crystal, symmetry, system, theory, remark, result, measured
6H-zinc(II) sulfide, -, ε_biax = +2% in the (10-10) plane, HSE06, -, unit cell dimension c 19.17 Å; ρ_calc 3.965 g/cm3; mean nearest-neighbor separation 2.354 Å; min. S–1NN distance 2.354 Å; first-shell S bond distance (max.) 2.381 Å; strain perpendicular to the (10-10) plane -1.560 %, "unstrained ZnS (6H, P63mc): a = 3.82, c = 18.71 Å, density = 4.099 g/cm³"
TiIn2KCl6, R3, uniaxial [1-100] strain of -1%, PBEsol, -, unit cell dimension c 18.06 Å; ρ_calc 3.051 g/cm3; mean nearest-neighbor separation 2.593 Å; min. In–1NN distance 3.047 Å; first-shell In bond distance (max.) 3.241 Å, -
Ni2P, I4/mcm, -, r2SCAN, doubtful, unit cell dimension c 5.440 Å, -
Sr8SnPbO12, R-3, +1% uniaxial strain along [11-20], r2SCAN, -, unit cell dimension c 12.10 Å; ρ_calc 5.780 g/cm3; mean nearest-neighbor separation 2.292 Å; min. Sr–1NN distance 2.481 Å; first-shell Sr bond distance (max.) 2.968 Å; average lateral strain -0.276 %, -
Ga5H9, I4mm, under an applied pressure of 1 GPa, HSE06+D3, doubtful: two programs disagree under rev-vdW-DF2, unit cell dimension c 5.899 Å; volumetric strain -12.81 %, -
ZnMgSe2, R3m, ε_biax = +2.4% in the (10-10) plane, HSE06, -, unit cell dimension c 41.46 Å; ρ_calc 4.047 g/cm3; mean nearest-neighbor separation 2.523 Å; min. Zn–1NN distance 2.498 Å; first-shell Zn bond distance (max.) 2.533 Å; strain perpendicular to the (10-10) plane -2.035 %, -
HfBa2GeO6, P4/mmm, uniaxial [100] strain of +2%, PBEsol, -, unit cell dimension c 7.871 Å; ρ_calc 7.757 g/cm3; mean nearest-neighbor separation 2.132 Å; min. O–1NN distance 1.847 Å; first-shell O bond distance (max.) 2.081 Å; average lateral strain -0.443 %, -
Li2CsAsO4, I-42m, -, HSE06, doubtful: two programs disagree under PBEsol, unit cell dimension c 7.677 Å, -